Computed values

Formula & Symmetry & System & Theory & Remark & Result \\
\hline
InPS$_{2}$Se$_{2}$ & C2 & (100) slab, t$_{film}$ = 5.9 Å & GGA-PBEsol & - & surface energy γ 0.3 J/m² \\
Cu2HgSnTe4 & I-42m & V substituting for Sn, 1 in 4 & LDA & doubtful & net spin magnetisation per cell 0.000 Bohr magnetons; largest atomic spin magnetic moment 0.000 Bohr magnetons \\
Ag$_{2}$Ba$_{2}$Ca$_{3}$ & C2/m & (110) slab, t$_{film}$ = 8.4 Å & r²SCAN & - & computed energy gap 0.0 eV \\
AsB$_{2}$P & P-4m2 & - & r²SCANh & - & strong optical absorption onset E$_{onset}$ at 10 μm⁻¹ 4.098 eV; power reflection coefficient at 589 nm 25.82 %; RI at 589 nm 3.066; extinction coefficient k at 589 nm 0.007; RI at 193 nm 5.171; extinction coefficient k at 193 nm 2.914 \\
Fe$_{4}$Ir$_{5}$V$_{4}$ & I4/m & (100) slab, t$_{film}$ = 9.4 Å & GGA-PBEsol & doubtful & ⟨d$_{NN}$⟩ 2.456 angstrom; film thickness measured between the outermost atomic centers 9.038 angstrom; shortest interatomic distance 2.427 angstrom \\
CuPd$_{5}$Se$_{8}$ & I-4m2 & neutral Se vacancy (next to 1 Cu and 3 Pd), 28-atom supercell & BEEF-vdW & - & average DOS within approximately ±0.4 eV of the Fermi level 0.509 states/eV per atom \\
WPdSi & Pnma & - & AM05 & - & average DOS within approximately ±0.4 eV of the Fermi level 0.594 states/eV per atom \\
O$_{6}$Ru$_{2}$Sr & P-31m & Mg substituting for Ru, dopant: Mg, 16.7% & r²SCAN & - & lattice parameter a 5.220 angstrom; cell length c 5.203 angstrom; doped-site bond distance d$_{avg}$, averaged over the 6 nearest neighbours 2.062 angstrom; relative change in volume per atom -0.096 % \\
MnNiS$_{2}$Se$_{2}$ & Cm & - & HSE06 & doubtful & net magnetic moment μ 0.4 μB/atom \\
ordered Hf$_{0.5}$Ti$_{0.5}$CuGe$_{2}$ & P4mm & W substituting for Ti, substitution level 1/4 & r²SCAN+SOC & doubtful: it includes the strain energy of another functional's geometry & substitution energy 1.8 eV \\
Ni2In-type CoGeMn & - & Pb substituting for Mn, substitution level 1/12 & r²SCAN & - & average DOS within approximately ±0.4 eV of the Fermi level 0.512 states/eV per atom; spin polarization near E$_{F}$ -18.06 %; net spin magnetisation per cell 48.13 Bohr magnetons; largest atomic spin magnetic moment 3.887 Bohr magnetons \\
InSe$_{3}$Y$_{4}$ & I4/mmm & (100) slab, t$_{film}$ = 11.6 Å & r²SCAN & - & workfunction 3.3 eV \\
GaIO$_{6}$Pb & P312 & (11-20) slab, t$_{film}$ = 5.2 Å & optPBE-vdW & - & computed smallest valence-to-conduction band gap at the same k-point 2.247 eV \\
CdFO$_{2}$Sb & P2$_{1}$/m & - & rVV10 & - & formation energy -1.7 eV atom⁻¹ \\
AlAu & Pnma & (010) slab, t$_{film}$ = 3.5 Å & GGA-PBEsol & - & workfunction 4.4 eV \\
NiPtSi2 & Pmn21 & - & HSE06 & - & volume per atom 13 Å³/atom \\